* (2×2)-O_hcp/Ru(0001) at θ_O = 0.25, surface Ru atom (bonded to O and 9 Ru, and to C of the adsorbate; 1.0 Å below the adsorbate-free surface's top heavy atom; one of 2 alike) beside intact adsorbed RuCpEt(CO)2, adsorption density 0.99 nm⁻²: RPBE ΔSCF on r²SCAN+rVV10 geometries (remark: its lab check passed, but had no case like this; at best metastable, as a reacted form is lower) Ru 3d5/2 XPS peak position on a Fermi-referenced binding-energy scale calibrated with one measured line 280.13 eV, ΔBE(Ru 3d5/2) vs. the substrate peak 0.14 eV
* two-atom system of uncharged Hf and W in free space, lowest state found, V(r)/(Z_1Z_2e²/4πε_0r): scalar-relativistic r²SCAN (remark: not checked against measurements) interatomic screening function at 0.9 Å separation 0.00510, interatomic screening function at 1 Å separation 0.00333